1. Nb2MnSi2 (C2/m): r²SCAN formation enthalpy -0.55 eV atom⁻¹
2. AuCu3Pt (C2/c): r²SCAN formation enthalpy -0.11 eV atom⁻¹
3. Bi4AuPd2 (R-3m): r2SCAN+rVV10 formation enthalpy -0.18 eV atom⁻¹
4. Sn2Hf6B (P-62m): r²SCAN formation enthalpy -0.45 eV atom⁻¹
5. C16H16BrNO3 (P-1): r2SCAN+rVV10 formation enthalpy -0.12 eV atom⁻¹
6. Ga3Pd2Sr (P6/mmm): r²SCAN formation enthalpy -0.65 eV atom⁻¹
7. C8H22I6N2Sn2 (C2/c): r2SCAN+rVV10 formation enthalpy -0.31 eV atom⁻¹
8. Sr3Ag2Zn2 (C2/m): r²SCAN formation enthalpy -0.25 eV atom⁻¹
9. GaScY2C (P4/mmm): r²SCAN formation enthalpy -0.65 eV atom⁻¹
10. Mn3Ni3Li4Te2O16 (Cm): r2SCAN+U formation enthalpy -1.73 eV atom⁻¹
11. Na2CdPtO4 (P2/m): r²SCAN formation enthalpy -1.27 eV atom⁻¹
12. CrCaLiF6 (P312): r2SCAN+U formation enthalpy -3.51 eV atom⁻¹